compound; method; remark; result
Ta adatom on free-standing 1L 1H-MoTe2 with one top-face Te atom exchanged for O; RPBE on r2SCAN+rVV10 geometries; "the same calculation in r2SCAN+rVV10 missed its lab check; the top is a crossing of two electronic states; the path crosses beside the opening"; "energy relative to the free atom (at the transition state for passing through) -1.41 eV; energy relative to an adatom on the pristine sheet (at the transition state for passing through) 0.25 eV"
free-standing monolayer h-BN with a four-atom hole (one N and its three neighbours) whose 6 rim atoms each carry one H, plus one adsorbed Re atom; r2SCAN+rVV10; this method missed its lab check; "energy relative to the free atom (at the transition state for passing through) 1.04 eV; energy relative to bulk Re (at the transition state for passing through) 9.00 eV; energy relative to an adatom on the pristine sheet (at the transition state for passing through) 1.26 eV"
one Re atom on free-standing monolayer GaS with one S vacancy in the upper face; r2SCAN+rVV10; "this method missed its lab check; the top is a crossing of two electronic states; the highest hop lies on one face, not in the crossing"; "energy relative to the free atom (at the transition state for passing through) -0.46 eV; energy relative to bulk Re (at the transition state for passing through) 7.50 eV; energy relative to an adatom on the pristine sheet (at the transition state for passing through) -0.08 eV"
Hf adatom on free-standing 1L 1H-MoSe2 with one top-face Se atom exchanged for O; HSE06+rVV10 on r2SCAN+rVV10 geometries; "the same calculation in r2SCAN+rVV10 missed its lab check; the highest hop lies on one face, not in the crossing"; "energy relative to the free atom (at the transition state for passing through) -2.57 eV; energy relative to an adatom on the pristine sheet (at the transition state for passing through) -0.36 eV"
one Cl atom on free-standing graphene with a divacancy whose 4 rim atoms each carry one H; rev-vdW-DF2 on r2SCAN+rVV10 geometries; "r2SCAN+rVV10 missed the one such barrier measured; partly strain, at r2SCAN+rVV10's lattice constant"; "energy relative to the free atom (at the transition state for passing through) 2.15 eV; energy relative to ½ Cl2 (at the transition state for passing through) 3.57 eV; energy relative to an adatom on the pristine sheet (at the transition state for passing through) 3.22 eV"
one N atom on free-standing graphene with a trivacancy; r2SCAN+rVV10; "not checked against measurements; roughly relaxed, and needn't be a minimum or a saddle"; energy relative to the free atom (held at the neck of the widest channel) -3.27 eV
graphene (free-standing) with a six-atom, single-ring vacancy, plus one Si atom; r2SCAN+rVV10; "r2SCAN+rVV10 missed the one such barrier measured; the top is no saddle, but the path's highest minimum"; "energy relative to the free atom (at the transition state for passing through) -6.96 eV; energy relative to an adatom on the pristine sheet (at the transition state for passing through) -6.39 eV"
one S atom on free-standing monolayer 1H-MoS2 with two S vacancies, one in each face and as close as they can be; rev-vdW-DF2 on r2SCAN+rVV10 geometries; "r2SCAN+rVV10 missed the one such barrier measured; bonds of the sheet break open; changing places with one of the sheet's atoms may be far easier; partly strain, at r2SCAN+rVV10's lattice constant"; "energy relative to the free atom (at the transition state for passing through) -3.18 eV; energy relative to an adatom on the pristine sheet (at the transition state for passing through) -1.05 eV"